Simulation summary

| compound | space group | functional | remark | energy of mixing ΔE<sub>mix</sub> (reference states: Mn<sub>3</sub>Co<sub>4</sub>Ga and V<sub>3</sub>Co<sub>4</sub>Ga, both in space group I4/mmm) [meV/atom] |
|---|---|---|---|---|
| MnV2Co4Ga | I4mm | GAM | doubtful: it includes the strain energy of another functional's geometry | -36.49 |